DFT results

r²SCAN+rVV10 run on C6H10 in P-1 finished: bandgap pressure coefficient αP = -65.5 meV/GPa, calculated volume deformation potential of the band gap aV = 0.68 eV, calculated rate of change of the minimum vertical gap with the natural logarithm of volume = 1.13 eV, K = 10.4 GPa
r2SCAN run on Tl4PuO5 in I4/m, tetragonal finished: nearest-neighbour bond length d(Pu–O) = 2.01 Å, nearest-neighbour bond length d(Tl–O) = 2.55 Å
r2SCAN run on hcp Eu in P63/mmc finished: (ρλ)_max (worst transport axis) = 46.2 ×10⁻¹⁶ Ω m²
r2SCAN run on Cu3NbSe3S in R3m, rhombohedral finished: bulk-to-shear modulus ratio = 1.55, longitudinal acoustic velocity = 3.79 km/s, transverse sound velocity = 2.23 km/s, mean sound velocity vm = 2.47 km/s, ΘD = 262 K, minimum lattice thermal conductivity κ_min = 0.58 W m-1 K-1
HSE06 run on Eu3(SeO3)2Cl2 in C2, monoclinic finished: calculated E_gap = 2.48 eV
r2SCAN run on La3Fe3Ga in Cmcm, orthorhombic finished: electronic DOS at the Fermi energy = 0.68 per eV per atom
r2SCAN run on Sc10Ga3Ge3 in P-62m, hexagonal finished: single-crystal elastic constant C11 = 196 GPa, single-crystal elastic constant C12 = 42.1 GPa, single-crystal elastic constant C13 = 36.6 GPa, single-crystal elastic constant C33 = 137 GPa, single-crystal elastic constant C44 = 60.2 GPa
r2SCAN run on AgZrVO5 in C2/c finished: average Bader charge of Ag = 0.72 e, average Bader charge of Zr = 2.73 e, average Bader charge of V = 2.29 e, average Bader charge of O = -1.15 e